1. B2NP (Pmc21): PBEsol calculated smallest direct gap 0.838 eV
2. PbBi2S4 (R-3m), sheet, 1 layer: HSE06 calculated band gap 1.66 eV
3. ordered AlP0.5As0.25Sb0.25 (I-4, #82), neutral As-on-Sb antisite (As(Sb)), 40 atoms per supercell: HSE06 calculated widest gap near the Fermi level 1.909 eV, calculated gap between filled and empty levels 1.909 eV
4. Ba2MgBi2 (C2/c, #15), Na substituting for Mg (Na(Mg)), 1-in-6 replacement: r2SCAN lattice constant a 10.43 Å, lattice constant b 14.65 Å, lattice constant c 7.239 Å, mean distance from the doped site to its 4 nearest neighbours 3.074 Å, change in volume per atom 0.517 %
5. BaCu2InS4 (I-42m): rev-vdW-DF2 density of states within about 0.4 eV of the Fermi level 0.344 states/eV per atom
6. rhombohedral Ni3C, Ta substituting for Ni (Ta(Ni)), 1-in-24 replacement: r2SCAN density of states within about 0.4 eV of the Fermi level 0.561 states/eV per atom
7. TiPd4Ni3Ge4 (P-42m, #111), (001)-oriented surface, film thickness 12.8 Å: HSE06 magnetic moment 0.17 μB/atom
8. Ta3AlB8 (P6/mmm), Cl substituting for B (site 1 of 2), 4.17% Cl: HSE06 density of states within about 0.4 eV of the Fermi level 0.156 states/eV per atom
9. BaVS3 (Cmc21), (010) surface, 17.1 Å film: PBEsol density of states within about 0.2 eV of the Fermi level 0.612 states/eV per atom, spin polarisation near the Fermi level 71.35 %, largest spin moment on one atom 0.643 μB
10. K2NiTe2 (C2/m): r2SCAN volume 31.3 Å³/atom
11. Hf10VSnSb4 (C2, #5): r2SCAN+SOC density of states within about 0.4 eV of the Fermi level 0.726 states/eV per atom
12. Ba2Ag2Sn (C2/c, #15), (010)-oriented surface, film thickness 6.3 Å: PBEsol work function 2.54 eV
13. orthorhombic SiP2 (Pnma, #62), two-dimensional (2D) nanosheet, 1-layer: EV93 electron affinity 3.74 eV
14. TiRh5 (Cmmm, #65): r2SCAN lattice constant a 3.801 Å, lattice constant b 11.50 Å, lattice constant c 3.815 Å
15. Ti3Cu4Si2 (P-62m, #189), (10-10)-oriented surface, film thickness 5.2 Å: HSE06 (remark: doubtful: it includes the strain energy of another functional's geometry) surface energy 2.42 J/m2
16. RhPoBr, neutral vacancy on the Br sublattice (V(Br)) in a sheet, 36 atoms per supercell: HISS calculated widest gap near the Fermi level 1.240 eV, net spin moment of the cell 1 μB, largest spin moment on one atom 0.275 μB
17. Ag3InSn2 (Cmcm, #63), (010)-oriented surface, film thickness 8.5 Å: HSE06 (remark: doubtful) work function 4.41 eV
18. MgSc3Pt2 (Pmc21), neutral Pt-on-Mg antisite, 24-atom cell: PBEsol density of states within about 0.4 eV of the Fermi level 0.792 states/eV per atom
19. YPtAg (P21/m, #11): r2SCAN volume 20.4 Å³/atom
20. Zr2PtNiGe4 (Pm, #6): PBEsol density of states within about 0.4 eV of the Fermi level 0.464 states/eV per atom
21. MgY3Pd2CuAl2 (Amm2): HSE06 density of states within about 0.2 eV of the Fermi level 0.490 states/eV per atom
22. K6O2Se (P-31m): HSE06 calculated smallest direct gap 1.935 eV
23. Na2TlAs (P21/m, #11), (010)-oriented surface, film thickness 11.3 Å: HSE06 ionization potential 3.63 eV
24. Y2IrSi (Amm2, #38), (010)-oriented surface, film thickness 8.3 Å: r2SCAN+D3(BJ)-ATM+SOC (remark: doubtful: it includes the strain energy of another functional's geometry) surface energy 1.57 J/m2